According to r²SCAN+rVV10, a loss peak (mostly the B-O stretch of O bonded to B and Si) in the infrared difference spectrum (after less before, reacting groups only, field normal to the surface, 20 cm-1 line width) of the step B-O-H* + HfCl4 → B-O-HfCl3* + HCl (earlier: BCl3 binds at O-H and loses Cl as HCl, then H2O replaces the grafted group's Cl with OH, releasing HCl (twice)) on α-cristobalite SiO2(101) slab bearing 4.9 single silanols (≡Si-OH) per square nanometer of surface (1.6 nm² supercell) (remark: not checked against measurements; the product may have lower forms) has a decrease in IR intensity per cell (single-line equivalent, matched by peak height) of 240 km/mol.